We ran DFT-PBEsol on a (110)-oriented tetragonal Ag-Sn compound AgSn2 surface (I4/mmm) (9.1 Å film) and found that its surface formation energy is 0.58 J m-2.
When a (001)-oriented orthorhombic Ag2Se surface (15.4 Å film) is calculated with DFT-PBEsol (remark: doubtful: it includes the strain energy of another functional's geometry), the surface formation energy is 0.58 J m-2.
We ran PW91 on a (11-20)-oriented rhombohedral Ag-Al compound AgAl surface (R-3m) (5.9 Å film) (remark: doubtful: it includes the strain energy of another functional's geometry) and found that its surface formation energy is 0.76 J m-2.
When a (100)-oriented orthorhombic lead cadmium sulfide PbCdS2 surface (Pmn2_1) (5.8 Å film) is calculated with PET-MAD-S 1.6 (machine-learned potential), the surface formation energy is 0.67 J m-2.